* Na6Cu3Ti2GeO12 [C2/m]: r2SCAN, with HSE06's ε∞ highest zone-centre phonon wavenumber with the longitudinal-optical (LO) correction 687 1/cm, static birefringence Δn(0) 3.26
* Cu2MgO3 [Pmmn]: r2SCAN+U+rVV10, with HSE06's ε∞ highest zone-centre phonon wavenumber with the longitudinal-optical (LO) correction 659 1/cm, summed width of the hyperbolic frequency windows 266 1/cm
* lanthanum bismuth iron oxide LaBiFe2O6 [R3]: r2SCAN+U, with HSE06's ε∞ highest zone-centre phonon wavenumber with the longitudinal-optical (LO) correction 676 1/cm
* strontium titanium vanadium oxide Sr2TiVO6 [I4/mmm]: r2SCAN+U, with HSE06's ε∞ highest zone-centre phonon wavenumber with the longitudinal-optical (LO) correction 831 1/cm, largest principal refractive index 2.35
* Na3CaFe2(PO4)3 [C2/m]: r2SCAN+U, with HSE06's ε∞ highest zone-centre phonon wavenumber with the longitudinal-optical (LO) correction 1178 1/cm, 1/ε_∞ − 1/ε_0 0.290
* gadolinium copper titanium oxide Gd2CuTiO6 [P21/m]: r2SCAN, with HSE06's ε∞ highest zone-centre phonon wavenumber with the longitudinal-optical (LO) correction 735 1/cm, largest principal refractive index 2.23
* Bi2VTe4 [R-3m]: r2SCAN+rVV10, with PBEsol+U's ε∞ highest zone-centre phonon wavenumber with the longitudinal-optical (LO) correction 188 1/cm, largest principal refractive index 4.86
* bismuth iron tantalum oxide Bi2FeTa3O12 [Pc]: r2SCAN+U, with HSE06's ε∞ highest zone-centre phonon wavenumber with the longitudinal-optical (LO) correction 896 1/cm